Computed values

Task: estimate the rev-vdW-DF2 result for H adatom on Rh(111) precovered with 4.0 Cl atoms per nm² (A = 1.01 nm²).
Answer: nearest-neighbour H_ads–Rh_surf distance 1.83 Å